Calculated properties

polar orthorhombic (Pca21) ZrO2 with Sc on 6.25% of the cation sites and compensating vacancies on 1.56% of the O sites, (001) film at +1% biaxial strain, one quasi-random Zr30Sc2O63 cell, uniform polarization reversal through the tetragonal structure by PBEsol (remark: not checked against measurements) → ferroelectric switching energy barrier 33.9 meV per formula unit, E_reversed − E_initial (dopants fixed in place) 4.3 meV per formula unit, spontaneous polarization P_s (half the switched charge along c) 47.1 μC/cm²
polar o-HfO₂ with 6.25% of the cations replaced by Ce, (111) film, +3% biaxial strain, one Hf₃₀Ce₂O₆₄ SQS, lowest-barrier unconstrained switching path found, 32 f.u. by LDA (remark: not checked against measurements) → ferroelectric switching energy barrier 18.2 meV per formula unit
polar orthorhombic ZrO₂ containing Ce on 12.5% of the cation sites in a planar arrangement, adjacent cation planes normal to the b axis being filled in turn, lowest unconstrained ferroelectric switching pathway identified for 32 f.u., Zr₂₈Ce₄O₆₄ supercell, zero external stress by HSE06 on r2SCAN+rVV10 geometries (remark: not checked against measurements) → ferroelectric switching energy barrier 19.2 meV per formula unit
ZrO₂ in the polar orthorhombic Pca2_1 phase, (001)-oriented layer strained biaxially by +3%, whole-crystal polarization flip in which oxygen goes through the planes of metal atoms, by way of Pbcm by HSE06 on r2SCAN+rVV10 geometries (remark: not checked against measurements) → ferroelectric switching energy barrier 193.3 meV per formula unit
polar orthorhombic (Pca21) Hf0.5Zr0.5O2 with Y on 12.5% of the cation sites, Ce on 6.25% of the cation sites and compensating vacancies on 3.12% of the O sites, stress-free, one quasi-random Hf13Zr13Y4Ce2O62 cell, uniform polarization reversal with oxygen crossing the cation planes, through Pbcm by HSE06 on r2SCAN+rVV10 geometries (remark: not checked against measurements; the polar phase is strongly distorted; a more distorted form of the stress-free polar phase is lower) → ferroelectric switching energy barrier 159.3 meV per formula unit
wurtzite polymorph of ZnO, (0001)-oriented film at -1% epitaxial strain, biaxial, uniform switching through the hexagonal layered (h-BN-type) phase by PBEsol (remark: not checked against measurements) → ferroelectric switching energy barrier 302.7 meV per formula unit
polar orthorhombic (Pca21) HfO2 with Zr on 75% of the cation sites, stress-free, one quasi-random Zr24Hf8O64 cell, uniform polarization reversal with oxygen crossing the cation planes, through Pbcm by HSE06 on r2SCAN+rVV10 geometries (remark: not checked against measurements) → ferroelectric switching energy barrier 172.5 meV per formula unit
wurtzite Al₀.₆₇Sc₀.₃₃N alloyed with B at 16.7% of the cation sites, (0001) film, +2% biaxial strain, one Al₂₄Sc₁₆B₈N₄₈ SQS, lowest-barrier unconstrained switching path found, 48 f.u. by r2SCAN (remark: not checked against measurements) → ferroelectric switching energy barrier 62.1 meV per formula unit